- W2Mo(010) surface (Fmmm, no. 69), 4.5 Å thick: DFT-PBE (remark: doubtful: it includes the strain energy of another functional's geometry) surface formation energy 3.05 J/m²
- akimotoite (MgSiO3), (0001) face, 9.2 Å thick: rigid-ion Morse (force field) surface formation energy 1.51 J/m²
- HfTaC2 (P4/mmm), (110) surface, 6.8 Å film: DFT-PBEsol surface formation energy 1.78 J/m²
- K2MoCl6(111) surface (Fm-3m, no. 225), 5.6 Å thick: revPBE (remark: doubtful: it includes the strain energy of another functional's geometry) surface formation energy 0.02 J/m²